[HSE06] BaCdCu2P2 (space group P-3m1), lattice parameters set to BaMgCu2P2 values (remark: doubtful): theoretical band gap = 0.2 eV
[r²SCAN] Au2YZn3 (space group P6/mmm): average volume per atom = 18 Å³ per atom